Calculated properties

[PBE0-D3(BJ)] the gas-phase reaction Ge(OiPr)4 + H2O → Ge(OH)(OiPr)3 + iPrOH (remark: not checked against measurements): reaction enthalpy at 298 K = 6.3 kJ/mol, reaction entropy at 298 K and 1 bar = 51 J/(mol K)
[r2SCAN+rVV10//PBE0-D3(BJ)] gas-phase reaction Nb(N(CH3)2)5 → Nb(CH3NCH2)(N(CH3)2)3 + HN(CH3)2 (remark: not checked against measurements): reaction enthalpy at 298 K = 86.2 kJ/mol
[PW6B95-D3(BJ)//ωB97X-D3(BJ)] the gas-phase ligand exchange Pt(CH3)2(cod) + SiH2Cl2 → Pt(CH3)(cod)Cl + SiH2ClCH3, cod: 1,5-cyclooctadiene (remark: not checked against measurements): reaction enthalpy at 298 K = -37.3 kJ/mol
[PW6B95-D3(BJ)//ωB97X-D3(BJ)] gas-phase reaction CoCp(CO)2 + C6H5OH → Co(OC6H5)(CO)2 + CpH, second reactant: a molecular model of a phenolic hydroxyl; surface modeled: an oxidised carbon mask, or a resist (remark: not checked against measurements; a ground state's spin is unsure): reaction enthalpy at 298 K = 121.1 kJ/mol